Simulation summary

LaCdAsO (space group P4/nmm), lattice parameters set to LaZnAsO values | DD-RSH-CAM | calculated min. direct gap: 2.195 eV
AgGa3As2Te2 (space group P-4m2), lattice parameters set to AgAl3As2Te2 values | HSE06 | calculated min. direct gap: 0.715 eV
Zn5Tl2S8 (space group I-4m2), lattice parameters set to Zn5In2S8 values | HSE06 | calculated min. direct gap: 1.775 eV
Ag3TaSe4 (space group P-43m) | r2SCAN | calculated min. direct gap: 2.304 eV